At the r2SCAN+rVV10 level, tetragonal NbP (001) deposited on orthorhombic Ag3PSe4 (010) shows an interfacial dipole energy of -0.43 eV.
At the r2SCAN+rVV10 level, cubic GaAs (111)B deposited on cubic AlAs (111)A, fit 3 shows a dipole at the interface of 0.47 eV.
At the r2SCAN+rVV10 level, an In2Se3-oct/PdS2 van der Waals heterostructure shows an interface dipole potential step of 0.081 eV.
At the r2SCAN+rVV10 level, P63/mmc Sr(0001) on Fm-3m MgO(100) shows an interfacial dipole energy of 0.96 eV.
According to r2SCAN+rVV10, hexagonal InN (10-10) deposited on hexagonal AlN (10-10) has a dipole at the interface of 0.27 eV.
At the r2SCAN+rVV10 level, trigonal GaAsO4 (0001) deposited on trigonal Pr2O3 (0001) shows an interfacial dipole energy of 0.97 eV.
At the r2SCAN+rVV10 level, a PtSeS/BiOBr van der Waals heterostructure shows an interface dipole potential step of 0.098 eV.
According to r2SCAN+rVV10, cubic LaCd (100) deposited on cubic Cu3TaS4 (100) has an interfacial dipole energy of -1.83 eV.
At the r2SCAN+rVV10 level, MgAl2S4 on Bi2Te2S shows an interface dipole potential step of -0.08 eV.
At the r2SCAN+rVV10 level, tetragonal Cu2ZnGeTe4 (001) deposited on cubic IrAs3 (100) shows an interfacial dipole energy of -0.74 eV.
At the r2SCAN+rVV10 level, orthorhombic V2MoO8 (010) deposited on cubic GaP (110) shows an interfacial dipole energy of 1.61 eV.
At the r2SCAN+rVV10 level, cubic Au (110) deposited on cubic Y3Al5O12 (110) shows an interfacial dipole energy of 0.34 eV.
According to r2SCAN+rVV10, cubic CsCl (110) deposited on cubic Cu2O (110) has an interfacial dipole energy of -1.74 eV.